| compound | space group | case | theory | remark | result |
|---|---|---|---|---|---|
| gas-phase reaction Si(CH3)3(N(CH3)2) + Si(OH)2(OSiH3)2 → Si(CH3)3(OSi(OH)(OSiH3)2) + HN(CH3)2 | - | second reactant: a molecular model of a geminal silanol; surface modeled: silica | PBE0-D3(BJ)//ωB97X-D3(BJ) | not checked against measurements | reaction enthalpy at 298 K -73.6 kJ/mol |
| Al3Sc | Pm-3m | free-standing 1.31 nm diameter [111] nanowire, 56 atoms per repeat, as Al42Sc14 | PBEsol on rescaled r²SCAN geometries | - | density of states at the Fermi level 0.387 states/(eV atom) |
| α-quartz silica | P3221 | interstitial silicon, charge +4, atom: Si with 4 O at 1.56 to 1.75 Å and 1 Si at 2.62 Å, part of the defect | r²SCAN ΔSCF | such values missed their lab check; an unsure alignment; the frozen core may make Si's shifts 10 to 20% too large | core-level Si 2p binding-energy shift (relative to the perfect crystal) 4.65 eV; initial-state part of the Si 2p shift (relative to the perfect crystal) 4.77 eV |
| clean (-111)-oriented monoclinic ZrO2 surface | - | surface Zr atom (bonded to 6 O, and to Cl of the adsorbate; 1.4 Å below the adsorbate-free surface's top heavy atom; one of 4 alike) beside the adsorbed product of the step HfCl3* → HfCl2* + Cl* (earlier: HfCl4 dissociates at its bond to Cl), 0.75 nm⁻² coverage | PBEsol ΔSCF on r²SCAN+rVV10 geometries | its lab check passed, but had no case like this; its calibration, in a metal, may not carry over; the product may have lower forms; less sure for a transition metal in a compound | core-level Zr 3d5/2 binding energy (from the vacuum level of the adsorbate-free surface, calibrated to one measured line) 186.57 eV |
| La2Cu2In | P4/mbm | r2SCAN lattice parameters and atomic positions | HSE06 + Boltzmann transport with a constant mean free path | the same calculation in r2SCAN missed its lab check; the mean Hall coefficient's sign depends on the scattering that is assumed | ordinary weak-field Hall coefficient at 295 K (negative if electron-like) (field along a) 0.275 ×10⁻¹⁰ m³/C; ordinary weak-field Hall coefficient at 295 K (negative if electron-like) (field along c) 5.05 ×10⁻¹⁰ m³/C; ordinary weak-field Hall coefficient at 295 K (negative if electron-like) (averaged over directions) 1.87 ×10⁻¹⁰ m³/C |
| adsorbed MoBr4 + adsorbed Si → adsorbed MoBr3 + adsorbed SiBr on Si-terminated Mo3Si(110) | - | - | harmonic transition-state theory on RPBE//rev-vdW-DF2 | the saddle has no imaginary mode on a rigid slab; the barrier may be too low, as DFT didn't follow the whole path | log10 of the forward rate constant in s⁻¹ (200 °C, per site at unit coverages) 8.2; log10 of the forward rate constant in s⁻¹ (300 °C, per site at unit coverages) 9.0; log10 of the forward rate constant in s⁻¹ (400 °C, per site at unit coverages) 9.6; log10 of the backward rate constant in s⁻¹ (300 °C, per site at unit coverages) 4.1 |
| gaseous RuBr2(CO)4 | - | name: dibromotetracarbonylruthenium | B2GP-PLYP-D3(BJ)//ωB97X-D3(BJ) | not checked against measurements | vertical ionization energy 9.24 eV; adiabatic ionization energy 8.71 eV; vertical electron affinity 0.88 eV; adiabatic electron affinity (the anion is in loosely held pieces) 1.77 eV; anion vertical detachment energy (the anion is in loosely held pieces) 3.30 eV |
| amorphous In-Ga-Zn oxide (In:Ga:Zn = 3:1:1) | - | O atom (neighbours In at 2.07 Å (which has 5 O), In at 2.10 Å (5 O), In at 2.24 Å (6 O), In at 2.33 Å (6 O)), defect-free, quenched sample 1, 1 eV broadening, energy scale calibrated to ZnO's measured peak | r²SCAN with a full core hole | such values missed their lab check; a learned potential made the glass | onset of the O K-edge absorption (where the cross-section reaches 0.25 Mb) 531.61 eV; centroid of the O K-edge absorption (over 528 to 548 eV) 538.41 eV; peak energy of the O K-edge absorption (1st of 2 peaks) 533.5 eV; peak energy of the O K-edge absorption (2nd of 2 peaks) 538.1 eV |
| an O vacancy holding two H in amorphous In-Ga-Zn oxide (In:Ga:Zn = 4:2:3) | - | Fermi level at the conduction band minimum, against ½O2 and ½H2 | HSE06 (relaxed in HSE06) | a learned potential made the glass; not checked against measurements | standard deviation over sites of the formation energy (charge +2) 0.36 eV; standard deviation over sites of the formation energy (charge 0) 0.43 eV |
| ZnMe2 adsorbed on hydroxylated wurtzite ZnO(0001), with 5.6 bridging OH per nm² | - | coverage 0.92 × 10¹⁴ cm⁻², molecular state | RPBE-D3//r²SCAN+rVV10 | not checked against measurements; the slab has an unscreened polarization field; at best metastable, as a reacted form is lower in r2SCAN+rVV10; a bond of the surface opens | adsorption energy (negative if bound) -0.83 eV |
| amorphous InGaZnO4 (a-InGaZnO4) | - | O atom (bonded to 1 In, 1 Ga and 1 Zn; 3.63 Å from the defect) at interstitial H (charge -1; as a hydroxyl; nearest metals Zn at 2.4 Å, Zn at 2.4 Å, Zn at 2.4 Å, Zn at 2.9 Å and Zn at 3.0 Å) | HSE06 on r²SCAN geometries | such values missed their lab check; a learned potential made the glass; metals trap two of the electrons, and in HSE06 such forms are almost never as stable as charge +1; includes a lasting rearrangement of the glass | quadrupole coupling C_Q of ¹⁷O -4.49 MHz |
| the reaction Ru(CH2CHCHCH2)(PhEt)(g) + 24 N2O(g) → Ru(s) + 12 CO2(g) + 8 H2(g) + 24 N2(g) | - | PhEt: ethylbenzene | ωB97M-V with measured sublimation enthalpies | this method missed its lab check | reaction enthalpy at 298 K -72.42 eV |
| substitutional Al_Hf in the Ti3AlC(001)-electrode/a-HfO2/Ti3AlC(001)-electrode stack | - | N = 7.2×10¹³ cm⁻², 2.9 Å from the electrode's outermost plane at interface 1, site with 1 Al and 5 O bonds | hybrid DFT (HSE06) | one site in one model; includes a wider rearrangement of the stack; run without spin; a hybrid's energy for a metal is a doubtful reference; not checked against measurements | formation energy at the electrode's Fermi level (against fcc Al and hcp Hf) 1.07 eV |
| H-terminated Si(111) (one H per surface Si atom) | - | etch step (*Si)3Si(OH) + H2O(g) + H2O(g) → (*Si)2Si(OH)2 + *SiH + H2O(g) (H2O breaking the Si-Si back bond, with a second H2O as the proton's relay), simulation cell of 1.15 nm² | HSE06-D3(BJ)//r²SCAN+rVV10 | its k-points omit Γ, so the gap may be too wide | lowest unoccupied level of the slab (after the step, with any gaseous product gone, relative to vacuum) -3.38 eV |
| YAG garnet | - | zirconium-on-yttrium substitution | DD-RSH-CAM | this method missed its lab check on levels | emission width at 300 K (hole capture at charge 0) 0.71 eV |
| a 6-layer stack of MoS2 in AbA BcB AbA BcB AbA BcB stacking | - | sites lettered from the bottom, anions in capitals | rev-vdW-DF2 | not checked against measurements | lattice constant (fixed at the lone layer's) 3.163 Å; interlayer binding energy (per interface) 22.66 meV/Å²; electrostatic potential step (vacuum above minus below) -63.3 mV; out-of-plane 2D polarization (positive upward) -0.560 pC/m |
| Ta((CH3)3CN)(N(CH3)2) adsorbed on N-terminated ε-TaN(10-11) | - | - | rev-vdW-DF2 | - | shortest bond from adsorbate Ta to surface N 2.20 Å; shortest bond from adsorbate Ta to surface Ta 2.77 Å; shortest bond from adsorbate N to surface Ta 2.02 Å; longest C-C bond length within the adsorbate 1.54 Å; longest Ta-N bond length within the adsorbate 2.20 Å; longest C-N bond length within the adsorbate 1.49 Å |
| polar orthorhombic (Pca21) ZrO2 with Ce on 6.25% of the cation sites | - | 0 GPa, one Zr30Ce2O64 quasirandom supercell, spatially uniform +P to −P switching, cross-plane oxygen motion through Pbcm | r²SCAN+rVV10 | - | volume per cation site (at the transition state) 33.50 Å³; calculated band gap (at the transition state) 2.46 eV |
| amorphous indium-gallium oxide (1:5 In:Ga) | - | Ga atom (bonded to 5 O; to 6 O without the defect; 2.49 Å from the defect) at an O vacancy (charge +2; the missing O was bonded to 1 In and 2 Ga; nearest metals Ga at 2.0 Å, In at 2.4 Å, Ga at 2.5 Å, Ga at 3.4 Å and Ga at 3.7 Å) | DFT (r2SCAN) | such values missed their lab check; a learned potential made the glass; the structure isn't a minimum in HSE06; includes a lasting rearrangement of the glass | quadrupole coupling C_Q of ⁷¹Ga 24.4 MHz; field-gradient asymmetry η 0.47 |
| single Cu adatom on Ni_1ML/Cu(100) (pseudomorphic) | - | - | DFT (PBEsol) | not checked against measurements; the added element's arrangement is assumed | hopping diffusion barrier in the easiest direction 0.710 eV; barrier for exchange with a surface atom 0.491 eV |
| amorphous HfO2 with 6.7 OH per nm² | - | surface O atom (bonded to H and Hf, and to Zr of the adsorbate; donating an H bond to O; level with the adsorbate-free surface's top heavy atom) beside intact adsorbed Zr(NMe2)4, coverage 0.84 per nm² | r²SCAN on r²SCAN+rVV10 geometries | one small patch, and a learned potential made the glass; at best metastable, as a reacted form is lower; a bond of the surface opens | Bader charge of O (ground state) -1.35 e; Bader charge of O (with the core hole, counting its charge) -0.82 e |
| amorphous In-Ga-Zn-O (In:Ga:Zn = 1:3:2) | - | In atom (neighbours O at 2.04, 2.08, 2.08 and 2.14 Å; H at 2.17 Å; nearest metal Ga at 3.10 Å; 2.17 Å from the defect) at interstitial H (charge 0; as H on metal; nearest metals Zn at 1.6 Å, In at 2.2 Å, Ga at 2.5 Å, Ga at 3.1 Å and Ga at 3.2 Å) | LAK on r²SCAN geometries | a learned potential made the glass; the structure isn't a minimum in HSE06; this form is never the stable one in HSE06 | net s spin on the atom (in its PAW sphere) -0.002 electrons; net p spin on the atom (in its PAW sphere) -0.002 electrons; net d spin on the atom (in its PAW sphere) 0.001 electrons |
| Pbcn HfO2 doped with W on 12.5% of cation sites, charge-compensated by vacancies on 6.25% of cation sites | - | fully relaxed, single Hf26W4O64 SQS | DFT (PBEsol) | not checked against measurements | energy relative to the polar Pca21 phase 2.3 meV per formula unit |
| aqueous-phase reaction in which HO2⁻ oxidizes the Ge-Ge bond of the germanium model cluster Ge(GeH3)2(OH)-GeH3 | - | extra explicit H2O: 3, etchant: 1 mol/L, path: alternative to lowest found, mechanism: multistep oxidation | ωB97M-V/C-PCM//B3LYP-D4 | this method missed its lab check; rough, as a constrained structure stands in for a saddle; ωB97M-V's barriers for Ge and SiGe are far above those from measured etch rates | Gibbs energy barrier at 25 °C (largest rise from the reactants or any minimum reached first) 72.5 kJ/mol |
| SiO2 on (001) silicon (model 2) | - | Si atom (bonded to 1 H at 1.49 Å and 3 Si at 2.36 to 2.39 Å; bonded to the added H; 2.5 Å into the Si from the interface) at a regular Si-Si bond with added 2 H (charge 0; 1.3 Å into the Si from the interface) in a stack | hybrid DFT (HSE06) | one small model of the interface; atoms move off their sites; the named bond stays whole, and another breaks | intrinsic-atomic-orbital (IAO) charge of Si (ground state) 0.07 e |
| non-crystalline Si3N4 with 4.3 surface NH2 and 4.3 surface NH per square nanometer | - | dichlorobis(cyclopentadienyl)hafnium adsorbed, at a gas pressure of 10 Pa, in a 1.16 nm² simulation cell | transition-state theory on ωB97M-V//r²SCAN+rVV10 | not checked against measurements; one patch of a glass that a learned potential made; the reference surface relaxed to a lower form; the slab has a lower form | log10 of the equilibrium fractional coverage by the intact molecule, ignoring reactions (250 °C) -4.3 |
| the reaction SiOCH(CH2N(CH3)2)(CH3)* → dmap* + Si* on Ni/Si-terminated NiSi(111) | - | dmap: 1-dimethylamino-2-propoxide | optB88-vdW//rev-vdW-DF2 | the same calculation in rev-vdW-DF2 missed its lab check; a lower path, on which other bonds change too, may exist; a much lower path may exist | activation barrier from the adsorbed reactant 1.09 eV |
| gas-phase dissociative electron attachment e⁻ + BH(NHMe)2 → BH(NHMe)⁻ + NHMe | - | - | CCSD(T)//ωB97X-D3(BJ) | not checked against measurements | thermochemical threshold energy at 0 K 5.21 eV |
| AlCl3 adsorbed on the hydroxylated (1-102) surface of α-Al2O3 carrying 4.1 terminal and 4.1 bridging OH per nm² | - | coverage 0.82 × 10¹⁴ cm⁻², molecular state | HSE06-D3//r²SCAN+rVV10 | not checked against measurements; partly dissociated, with a bond stretched by over 18%; counts from the monomer, though the vapour can be largely dimers; a bond of the surface opens | adsorption energy (negative if bound) -3.66 eV |
| the transition state of the gas-phase protolysis NiCp2 + HCOOH → Ni(HCOO)Cp + CpH | - | triplet path | ωB97X-D3(BJ) | - | magnitude of the imaginary frequency 1408 cm-1; total Hirshfeld charge on the first reactant's atoms 0.12 e; net spin population on the first reactant's atoms 1.94 |
| clean TiN(100) | - | bis(cyclopentadienyl)ruthenium adsorbed on a full inhibitor layer of 3-hexyne (bound by hexyne → C6H9* + ½ H2; 2.8 per nm²), less one molecule per cell,, A = 1.78 nm² per cell | rev-vdW-DF2//r²SCAN+rVV10 | not checked against measurements | molecular adsorption energy (negative if bound) -0.77 eV |
| m-phase HfO2(001) on an amorphous SiO2 layer | - | Si atom (bonded to 1 H at 1.53 Å and 4 O at 1.70 to 1.74 Å; bonded to the added H; 0.6 Å into the amorphous SiO2 from the interface) at interstitial H (charge -1; 0.8 Å into the amorphous SiO2 from the interface) in a stack | PBEsol ΔSCF on HSE06 geometries | atoms' shifts narrowly missed their lab check; one small model of the interface; the frozen core made Si's shifts 12% too large in test molecules | core-level Si 2p binding-energy shift (relative to the same atom without the defect) -1.02 eV; initial-state part of the Si 2p shift (relative to the same atom without the defect) -0.76 eV; final-state (screening) part of the Si 2p shift (relative to the same atom without the defect) -0.26 eV |